Computed values

HSE06 run on Sn3Y5 (I4/mcm), (101) slab, film 8.1 angstroms in thickness finished: density of states within about 0.2 eV of the Fermi level = 0.661 states/eV per atom
GGA-PBEsol run on protactinium diphosphide (P4/nmm), Sr_Pa center, 1 of 8 replaced (remark: doubtful) finished: substitution energy = 1.5 eV
HISS run on Ga2Si2O7 (C2/m), (110) slab, film 14.5 angstroms in thickness finished: computed smallest direct gap = 6.294 eV
GGA-PBEsol run on Ca2MgCu4Si3 (C222), Ti substituting for Ca, 1 in 6 finished: substitution energy = 1.0 eV
SevenNet-l3i5 (machine-learned potential) run on K2MnI5 (I4mm), (100) surface, 4.2 Å film finished: surface energy = 0.0 J/m2
HSE06 run on Ta2PbSrO7 (C2) finished: density = 6.426 g/cm³, mean distance to the nearest neighbour = 1.969 Å, lattice constant a = 6.700 Å, lattice constant b = 10.37 Å, lattice constant c = 5.848 Å, β of the conventional cell = 102.1 °
GGA-PBEsol run on RhCaSb2 (P4/nmm) (remark: without LO-TO splitting) finished: highest zone-center phonon frequency = 208 cm-1
PET-MAD-S 1.6 (machine-learned potential) run on WLiNa2O3F3 (R3) finished: shear modulus (Hill average) = 28.00 GPa, Young's modulus (Hill average) = 71.62 GPa, elastic constant C11 = 93.30 GPa, elastic constant C12 = 32.52 GPa, elastic constant C13 = 35.46 GPa, elastic constant C33 = 92.20 GPa
HSE06 run on NbSr2O4 (I4/mmm) finished: density of states within about 0.4 eV of the Fermi level = 0.306 states/eV per atom
HSE06 run on Sn4CdTe5 (I4), (110) slab, film 13.9 angstroms in thickness finished: ionization energy = 4.5 eV
BLYP run on Cd3Zn2S5 (Cm), In substituting for Cd (site 2 of 3), 1 in 9 (remark: doubtful: it includes the strain energy of another functional's geometry) finished: substitution energy = 0.7 eV
SevenNet-l3i5 (machine-learned potential) run on Pt2ScLaO8 (P-1) (remark: doubtful: it relaxed to a cell whose proportions differ from the given one's by over 8%) finished: transverse speed of sound in a polycrystal = 2.147 km/s, elastic Debye temperature = 295.9 K
HSE06 run on Al6Cu3Ag (P3m1), Sn_Al center (site 4 of 6), 1 of 24 replaced finished: density of states within about 0.4 eV of the Fermi level = 0.236 states/eV per atom
r²SCAN run on ScLa4 (I4/mmm), (110) slab, film 5.1 angstroms in thickness finished: surface energy = 0.8 J/m2
HSE06 run on HgMg2Se3 (Cc), (010) slab, film 6.4 angstroms in thickness finished: mean distance to the nearest neighbour = 2.531 Å, distance between the film's outermost nuclei = 4.455 Å, shortest distance between two atoms = 2.507 Å
MS0 run on MgLa6Sn (P4/mmm) finished: computed band gap = 0.0 eV
HSE06 run on Al4PbTi11O2 (Pm), pair in the far arrangement finished: computed gap between filled and empty levels = 0.000 eV
r²SCAN run on SnGe5Si2 (Amm2), v_Ge^{×} center (site 3 of 4), 32-atom supercell (remark: doubtful: a label or description may not fit the structure that was computed) finished: mean outward shift of the defect site's first shell of neighbours = -0.598 Å, largest shift of a host atom = 2.220 Å
HISS+SOC run on YPSe4, atomically thin sheet finished: ionization energy = 6.9 eV
OFR2 run on VTi4Ge3 (C2/c) finished: density of states within about 0.4 eV of the Fermi level = 0.826 states/eV per atom
GGA-PBEsol run on O3-sodium titanium disulfide, (11-20) slab, film 3.5 angstroms in thickness finished: surface energy = 0.5 J/m2
HSE06 run on Cu3SiTe4 (I-42m), neutral Si vacancy, 32-atom cell finished: density of states within about 0.4 eV of the Fermi level = 0.448 states/eV per atom
r²SCAN+rVV10 run on BiCu4Ag (F-43m), Ni_Cu center, 1 of 16 replaced finished: substitution energy = 0.2 eV
HSE06 run on LuY7AsP3Te4 (C2/m), pair in the far arrangement (remark: doubtful: it includes the strain energy of another functional's geometry) finished: interaction energy of the pair (negative for attraction) = 0.014 eV